Simulation summary

| formula | space group | functional | remark | hole conductivity effective mass (directional harmonic mean) [m_0] |
|---|---|---|---|---|
| InAl2P2Sb | Cm | PBEsol | doubtful | 0.213 |